Calculated properties

Formula, System, Theory, Remark, Nearest Ga–Ga spacing across the vacancy for q = +1 [Å]
nitrogen vacancy (V_N) in the vicinity of the Al2O3/Al0.25Ga0.75N(0001) interface, "6.1 Å into Al0.25Ga0.75N from interface 2, N-face Al0.25Ga0.75N (000-1) / Al2O3, mixed 1 Al, 3 Ga coordination", HSE06, one site in one model, 3.19